## Ga2AsBr in R3m, ε_biax = -0.5% in the (0001) plane
LDA results
lowest optical phonon at the zone centre (negative if imaginary): 36.25 cm⁻¹

## Au2AlSn in P-6m2, uniaxial strain ε = -0.75% along [0001]
PET-OMat-S (machine-learned potential) results
lowest optical phonon at the zone centre (negative if imaginary): 38.02 cm⁻¹

## InBP2 in R3m
PET-OMat-S (machine-learned potential) results
lowest optical phonon at the zone centre (negative if imaginary): 56.15 cm⁻¹

## InAlSb2 in P3m1, uniaxial strain ε = +2% along [11-20]
r2SCAN results
lowest optical phonon at the zone centre (negative if imaginary): 39.56 cm⁻¹

## Y3Al2InN6 in P31m
PET-OMat-S (machine-learned potential) results
lowest optical phonon at the zone centre (negative if imaginary): 115.5 cm⁻¹

## nitratine (sodium nitrate) in R-3c, biaxially strained by +1.5% in the (0001) plane, cell otherwise fixed
PBEsol results
lowest optical phonon at the zone centre (negative if imaginary): 70.75 cm⁻¹
mean electronic relative permittivity: 2.252
long-wavelength refractive index (mean over directions): 1.501
birefringence (extraordinary less ordinary index): -0.228
experiment: unstrained NaNO3 (calcite type, R-3c): size of the birefringence = 0.25 (single crystal, optically negative); unstrained NaNO3 (nitratine, R-3c): refractive index = 1.5 (at 589 nm, mean refractive index)

## AuInSn2 in P-3m1
PET-OMAD-S (machine-learned potential) results
lowest optical phonon at the zone centre (negative if imaginary): 57.32 cm⁻¹

## WMoSe4 in P-6m2, -2.25% [0001] uniaxial strain, lateral dimensions fixed
PBE+D3(BJ) results
lowest optical phonon at the zone centre (negative if imaginary): 33.39 cm⁻¹
mean electronic relative permittivity: 14.34
long-wavelength refractive index (mean over directions): 3.787

## Fe3PdPtNi in P3m1
EAM (force field) results
lowest optical phonon at the zone centre (negative if imaginary): 118.1 cm⁻¹

## InAs in Pa-3
PBEsol results
lowest optical phonon at the zone centre (negative if imaginary): 40.75 cm⁻¹

## YSc2N3 in P-3m1
PBE results
lowest optical phonon at the zone centre (negative if imaginary): 144.2 cm⁻¹

## CaC2-type strontium dicarbide
PBE results
lowest optical phonon at the zone centre (negative if imaginary): 179.6 cm⁻¹
mean electronic relative permittivity: 3.547